Calculated properties

1. Hf2 O7 Sb2 [Fd-3m, no. 227]: DFT (PBEsol) bulk modulus B 163 GPa
2. Co2 Ir1 Ni1 [P4/mmm, no. 123], external pressure of 16 GPa: DFT (PBE) volume 11.2 Å^3/atom